Computed values

HfVSn2S8 (space group P3m1) by LDA => magnetic moment 0.08 μB/atom